Crystal, Space group, Functional, Result
MnScP, #189, r2SCAN, unsigned quadrupole coupling constant (QCC) of Mn 13.7 MHz; highest pure quadrupole resonance frequency of manganese 4.11 MHz
HfTi2MnCo8, R3m, r2SCAN, unsigned quadrupole coupling constant (QCC) of Mn 2.97 MHz; highest pure quadrupole resonance frequency of manganese 0.892 MHz
CrMnK2Cl6, #87, r²SCAN+U+rVV10, unsigned quadrupole coupling constant (QCC) of Mn 21.6 MHz; highest pure quadrupole resonance frequency of manganese 6.47 MHz; Vzz at the Cr nucleus -6.15 ×10²¹ V/m²; EFG asymmetry parameter η at the Cr site 0.00; unsigned quadrupole coupling constant (QCC) of Cr 22.3 MHz; highest pure quadrupole resonance frequency of chromium 11.2 MHz
CoBaSb2, #63, r²SCAN+rVV10, unsigned quadrupole coupling constant (QCC) of Co 28.4 MHz; highest pure quadrupole resonance frequency of cobalt 5.99 MHz